Calculated properties

| compound | space group | system | theory | mean atomic volume [A^3/atom] |
|---|---|---|---|---|
| InGa3NAs3 | Pm, no. 6 | - | WC | 21 |
| RbMgP3O6 | R3, no. 146 | - | PBEsol+D3 | 15 |
| SrCaNI | P-3m1, no. 164 | - | MACE-MPA-0+D3(BJ) (machine-learned potential) | 24 |
| Ca3NbSn2O9 | P-3m1, no. 164 | - | r²SCAN | 13 |
| Al4NPAs2 | P-42m, no. 111 | - | GGA-PBEsol | 18 |
| Co4As4SeS3 | R3 | - | GGA-PBEsol | 14 |
| ordered MgSnP1.5As0.5 | C2, no. 5 | +1.5% biaxial strain parallel to (001) | HSE | 26 |
| Mg3Y3ZnSi2 | P-62m, no. 189 | - | r²SCAN | 22 |
| Zr2MoPd | P4/mmm, no. 123 | - | r²SCAN | 19 |
| RhNiMg2 | P4/mmm | - | optB86b-vdW | 14 |
| ordered Al3Mo0.5W0.5Co2 | I4/mmm, no. 139 | - | GGA-PBEsol | 13 |
| Ir4PdAuZn6 | I4/mmm, no. 139 | uniaxially strained by +2% along [001] | HSEsol | 14 |